First-principles data

According to PBE+D3(BJ), a 2D form of ordered In₀.₅Ga₀.₅S₀.₅Se₀.₅ (space group R3m) (3 layers thick) has a cleavage energy of 0.3 J/m2.
According to DFT (LDA), a sheet of WMoS3Se (space group Cm) (1 layer) has a cleavage energy of 0.2 J/m2.
According to rev-vdW-DF2, a 2D form of CdCl2-type cobalt chloride (2 layers thick) has a cleavage energy of 0.2 J/m2.
According to vdW-DF-cx, a sheet of C (space group R-3m) (3 layers) has a cleavage energy of 0.5 J/m2.
According to DFT (LDA), a 2D form of ordered In₀.₅Ga₀.₅Se₀.₅Te₀.₅ (space group R3m) (3 layers thick) has a cleavage energy of 0.2 J/m2.
At the PBE+D3(BJ) level, a 2D form of 3R-molybdenum disulfide (space group R3m) (1L) shows a cleavage energy of 0.5 J/m2.
At the PBE+D3(BJ) level, a 2D form of ordered Bi₂Se₁.₅Te₁.₅ (space group P2/m) (1L) shows a cleavage energy of 0.4 J/m2.
According to r2SCAN+D3(BJ), a 2D form of WSeTe (space group R3m) (3 layers thick) has a cleavage energy of 0.5 J/m2.
According to PET-OMat-S+D3(BJ) (machine-learned potential), a 2D form of Bi₂Te₂S (space group R-3m) (3 layers thick) has a cleavage energy of 0.4 J/m2.
According to PBE+D3(BJ), a 2D form of PbHfNP (space group R3m) (1L) has a cleavage energy of 0.7 J/m2.
At the PBE+D3(BJ) level, a 2D form of romarchite (tin monoxide) (4 layers thick) shows a cleavage energy of 0.6 J/m2.
According to rev-vdW-DF2, a 2D form of brucite-type H₂NiO₂ (1L) has a cleavage energy of 0.5 J/m2.